α-cristobalite SiO2(101) with 4.9 × 10¹⁴ NH2 cm⁻², etch step (*O)3Si(NH2) + HF(g) → (*O)2SiF(NH2) + *OH (HF breaking the Si-O back bond, with a neighbouring group of the surface as the proton's relay), 1.63 nm² cell
functional: transition-state theory on r2SCAN+rVV10
remark: this method missed its lab check on barriers; the surface is metastable, as it has a lower form
log10 of the forward rate per vacant site (s⁻¹) from the gas at a reactant partial pressure of 1 Torr and 250 °C: -4.6
log10 of the forward rate per vacant site (s⁻¹) from the gas at a reactant partial pressure of 1 Torr and 600 °C: -1.9
log10 k (k in s⁻¹, reaction from the adsorbed state, 25 °C): -11.3
log10 k (k in s⁻¹, reaction from the adsorbed state, 250 °C): -1.1
log10 k (k in s⁻¹, reaction from the adsorbed state, 600 °C): 4.4